DFT results

Task: estimate the DFT-r2SCAN result for layered perovskite MgRb<sub>2</sub>F<sub>4</sub>.
Answer: volume 16.2 Å³ per atom

Q: What does r2SCAN+rVV10 give for InPd<sub>2</sub>Sr (P6<sub>3</sub>/mmc, #194)?
A: The volume is 23.2 Å³ per atom.

Q: What does PBE0 give for CdMg<sub>2</sub>Se<sub>3</sub> (Cc, #9)?
A: The volume is 27.1 Å³ per atom.

Q: What does DFT-r2SCAN give for Y<sub>5</sub>Ge<sub>3</sub> (P6<sub>3</sub>/mcm, #193)?
A: The volume is 25.2 Å³ per atom.